Calculated properties

1. Cu, C_i diffusion, path: the lowest for long-range travel: GGA-PBEsol (remark: this method missed its lab check) lowest principal value of the migration dipole tensor, P_saddle − ⟨P_ground⟩ with the ground state averaged over its orientations (positive when it dilates the lattice) -4.3 eV, middle eigenvalue of ΔP = P_saddle − ⟨P_ground state⟩, with ⟨ ⟩ the average over orientations (positive for lattice expansion) -2.6 eV, maximum eigenvalue of the elastic dipole difference P_saddle − ⟨P_gs⟩, with ⟨ ⟩ the average over orientations (positive = expansive) 12.7 eV
2. amorphous oxide with a metal composition of In:Ga:Zn = 2:1:2, O atom (neighbours Zn at 1.97 Å (which has 4 O), In at 2.13 Å (6 O), Zn at 2.13 Å (4 O), In at 2.15 Å (5 O); 2.89 Å from the defect) at an O vacancy (charge +2; the missing O was bonded to 2 Ga and 1 Zn; nearest metals Zn at 2.1 Å, Ga at 2.3 Å, Ga at 2.8 Å, Zn at 3.1 Å and In at 3.1 Å), 1 eV broadening, energies calibrated against the measured ZnO peak: LAK with a full core hole on r2SCAN geometries (remark: not checked against measurements; a learned potential made the glass) O K-edge XAS peak cross-section (1st of 2 peaks) 0.97 Mb, O K-edge XAS intensity at the top of peak 2 of 2 (as a cross section) 0.78 Mb
3. orthorhombic Ta3B4 in Immm, r2SCAN-relaxed structure, a < b < c: r2SCAN + Boltzmann transport with a constant mean free path (remark: this method missed its lab check) Hall carrier concentration n_H at 295 K (from the magnitude of the mean R_H) 4.94 ×10²² cm⁻³, 295 K Hall mobility per nm of MFP 1.19 cm² V⁻¹ s⁻¹
4. 2×1-reconstructed clean Ge(001), reaction Sn (adatom) + Ge (top layer) → Sn (top layer) + Ge (adatom) (an adatom's exchange into the top layer), periodic surface cell, 2.56 nm²: HSE06-D3(BJ)//r2SCAN+rVV10 (remark: not checked against measurements) energy of reaction 0.22 eV, reaction energy to the product, at the best site found 0.11 eV
5. wz-AlN with O impurities on 6.25% of anion lattice sites, compensated by vacancies on 2.08% of cation lattice sites, (0001) film at +1% biaxial strain, Al47N45O3 cell, single domain: r2SCAN+rVV10 clamped-ion piezoelectric coefficient e33 -0.37 C/m², ion-relaxation contribution to e33 2.03 C/m², elastic constant C33 without internal-strain relaxation 440 GPa
6. near-interfacial V_O defect with one H atom added, a-Al2O3 on a-InGaZnO4, 5.1 angstroms inside the Al2O3 (amorphous) from interface 1: r2SCAN meta-GGA (remark: one site in one model; a nearby site is lower; a lower state of another sort isn't counted; a lower structure may be missing; the passivant doesn't stay bonded at the defect; not checked against measurements) energy released on binding a free H atom, with the Fermi level at the valence-band maximum of amorphous InGaZnO4 4.96 eV, E_bind of H (isolated-atom reference, positive = stable against loss of the atom), E_F at mid-gap of amorphous InGaZnO4 4.20 eV, binding energy with respect to atomic H (positive = exothermic binding) at E_F = E_C of amorphous InGaZnO4 3.45 eV
7. a-In-Ga-O (In:Ga = 1:1) containing an F_i defect, fluoride site at q = -1, bond lengths F–Ga 2.02 and 2.06 Å, F–In 2.40 Å, E_F at the CBM, relative to ½F2: HSE06 hybrid DFT (remark: a learned potential made the glass; not checked against measurements; one site in one model) ΔE_f (charge -1) -2.86 eV
8. gas-phase reaction TeH(iBu) → Te + isobutane: ωB97M(2)//PBE0-D3(BJ) (remark: not checked against measurements; the products need a change of spin) ΔH^‡(298 K), single step 160.3 kJ mol⁻¹
9. clean W(110), reaction HfCp(OMe)3 → C8H13HfO3* + H* (by C-H scission; HfCp(OMe)3 = (cyclopentadienyl)trimethoxohafnium) at a full inhibitor layer of aniline (bound by aniline → C6H6N* + ½ H2; 2.0 per nm²), simulation cell cross-section 1.48 nm²: optB88-vdW//r2SCAN+rVV10 (remark: not checked against measurements) apparent activation energy relative to the separated reactants -0.42 eV, activation energy from the adsorbed state 0.76 eV, TS energy on the inhibited surface relative to that on the uninhibited surface, each at its best site 2.01 eV, ΔE, separated reactants → adsorbed products -1.23 eV
10. cubic Ta in Im-3m, stretched along [111] with all other stress components relaxed to a constant 8 GPa hydrostatic pressure, stress and strain in excess of their hydrostatic values: r2SCAN meta-GGA lateral strain ε_lat normal to the plane containing the load axis and [1-10] at 1% longitudinal tensile strain -0.3 %, lateral strain ε_lat normal to the plane containing the load axis and [1-10] at 2.5% longitudinal tensile strain -0.8 %, lateral strain ε_lat normal to the plane containing the load axis and [1-10] at 5% longitudinal tensile strain -1.6 %, lateral strain ε_lat normal to the plane containing the load axis and [1-10] at 7.5% longitudinal tensile strain -2.4 %, lateral strain ε_lat normal to the plane containing the load axis and [1-10] at 8.8% longitudinal tensile strain -3.0 %, lateral strain ε_lat normal to the plane containing the load axis and [1-10] at 10% longitudinal tensile strain -3.5 %
11. Pt(100) substrate with a pseudomorphic V coating: GGA-PBEsol (remark: the same calculation in r2SCAN+rVV10 missed its lab check on wetting; the program warned about an electronic state) first-layer binding energy per atom with respect to isolated gas-phase atoms (positive if bound) 6.07 eV
12. Pt(110) substrate with a pseudomorphic Rh coating, 2 ML thick: r2SCAN+rVV10 (remark: the slab's magnetism may be an artefact) surface work function 4.61 eV, shortest interfacial bond length to substrate Pt 2.80 Å, Bader partial charge per atom in the first layer 0.11 e, top-layer spin magnetic moment per atom (Hirshfeld, absolute value) 1.34 μB, d-band center of the topmost atomic layer (E_F = 0) -1.76 eV
13. InP (space group F-43m) doped with 7.3×10²⁰ cm⁻³ Ge occupying 3.7% of the P sublattice, periodically repeated neutral impurity, at the pure host's r2SCAN+rVV10 lattice constants, SOC not included: r2SCAN meta-GGA (remark: not checked against measurements) unfolded spectral weight at the Fermi wave vector k_F 67 %, germanium admixture in the band at the Fermi energy 15 %, Fermi-surface band character from the original atom on the dopant site, before substitution 2.7 %
14. Al(N(CH3)2)2I surface species on the Al-terminated (110) facet of γ-phase TiAl: rev-vdW-DF2 (remark: this method missed its lab check on binding energies) adsorption Gibbs free energy ΔG_ads(T, p) at T = 200 °C and p = 10 Pa, harmonic approximation -1.29 eV, adsorption Gibbs free energy ΔG_ads(T, p) at T = 300 °C and p = 10 Pa, harmonic approximation -0.97 eV, adsorption Gibbs free energy ΔG_ads(T, p) at T = 400 °C and p = 10 Pa, harmonic approximation -0.64 eV
15. the gas-phase reaction CH3N(CH3)CH2C(CH3)O → CH3N(CH2)CH3 + CH3CO: a collision-limit estimate on CCSD(T)//PBE0-D3(BJ) with Lindemann falloff (remark: not checked against measurements) log10 of an upper bound on the rate constant in s⁻¹ at 300 °C, in 100 Pa of N2 -8.1
16. amorphous Al2O3 surface with an OH density of 7.2 nm⁻², reaction OH* + AcOH → OAc* + H2O (AcOH = acetic acid), simulation cell cross-section 1.11 nm²: rev-vdW-DF2//r2SCAN+rVV10 (remark: r2SCAN+rVV10 missed its lab check on barriers; includes a surface proton's move; one patch of a glass that a learned potential made; the slab has a lower form) activation energy from the adsorbed state 0.53 eV
17. Co-for-Si substitution at the (112)[1-10] symmetric tilt grain boundary in MoSi2 with the C11b structure, one segregated atom for every 0.82 nm² of boundary: RPBE (remark: not checked against measurements) Rice-Wang strengthening energy per solute atom (positive = strengthening, negative = embrittling), solute in its most stable site on either fracture surface 0.39 eV
18. InGaZnO4 in the amorphous state, O atom (bonded to 3 In, 1 Ga and 1 Zn; to 3 In and 1 Ga without the defect; 2.79 Å from the defect) at an O vacancy (charge 0; the missing O was bonded to 1 In and 3 Zn; nearest metals Zn at 1.6 Å, In at 1.7 Å, Zn at 1.8 Å, Zn at 2.8 Å and Zn at 3.3 Å): LAK on r2SCAN geometries (remark: such values missed their lab check; a learned potential made the glass; includes a lasting rearrangement of the glass) ¹⁷O quadrupole coupling constant (C_Q) -2.83 MHz
19. diamond-cubic Ge in Fd-3m, Ru on Ge's site, neutral, 1e20 defects/cm³: HSE06 (partly with r2SCAN force constants) + T-matrix and Boltzmann transport (remark: the same calculation in r2SCAN missed its lab check; from a small supercell, whose images affect the defect strongly) κ_L (300 K, defect mass perturbation only) 62.8 W/m-K, κ_L (300 K, defect IFC perturbation only) 54.0 W/m-K
20. a C vacancy near the interface of SiO2 on the polar faces of 4H-SiC, 6.4 Å into the 4H-SiC from interface 1, the Si face, (0001), of 4H-SiC against SiO2, at a site bonded to 4 Si: HSE06 hybrid DFT (remark: one site in one model) net spin magnetic moment in charge state +1 1 μB, R_min(Si-Si) across the vacancy (charge +1) 3.04 Å, largest local magnetic moment by Hirshfeld analysis, on Si, charge state +1 0.18 μB
21. NH2-terminated α-cristobalite SiO2(101) (4.9 NH2/nm²), surface O atom (bonded to 2 Si; 1.9 Å below the surface's top heavy atom; one of 20 alike): HSE06 ΔSCF on r2SCAN+rVV10 geometries (remark: its lab check passed, but had no case like this; one of several forms of this termination; the surface is metastable, as it has a lower form) vacuum-referenced O 1s core-level binding energy calibrated against one experimental peak 536.32 eV, O 1s binding energy shift relative to the substrate peak 0.02 eV
22. clean Ru(0001), reaction [C5HF6O2]* + HfCl4 → Cl* + [C5HF6O2]HfCl3* at a full inhibitor layer of hexafluoroacetylacetone (enol) (bound by Hhfac → C5HO2F6* + ½ H2; 2.5 per nm²), lateral cell area 1.57 nm², under 10 Pa of gas: transition-state theory on rev-vdW-DF2//r2SCAN+rVV10 (remark: not checked against measurements; from a constrained structure, not a true saddle; the top may be a constrained point on the way into the layer; with estimated vibrations) log10 k_fwd (k_fwd in s⁻¹, adsorbed reactant) at 250 °C 3.2
23. diamond (C), In-vacancy complex, lowest-energy state along the hop path: DD-r2SCAN (remark: the same calculation in r2SCAN missed its lab check) relaxation volume at charge +1, Fermi level at the top of the valence band 9.1 Å3, relaxation volume of the defect with charge +1, electron chemical potential at the CBM 9.9 Å3
24. gaseous B(OMe)3, name: trimethoxyborane: ωB97M-V without VV10//ωB97X-D3(BJ) (remark: not checked against measurements) isotropic static electronic polarizability 9.68 Å3